Computed values

Calculations on a sheet of GeSb2Se4 (space group R3m) (1 layer) with DFT-LDA (remark: doubtful) yield a conduction band minimum below the vacuum level of 5.89 eV.